Calculated properties

Compound & Symmetry & Method & Result \\
\hline
ordered Zr$_{0.5}$Ti$_{0.5}$Co$_{2}$ & R$\bar{3}$m & PBE & energy of formation -0.32 eV/atom \\
TlCuF$_{5}$ & C2/c & a test of r2SCAN+rVV10's magnetic order (no splitting calculated) & mean altermagnetic splitting in HSE06 0.000 eV \\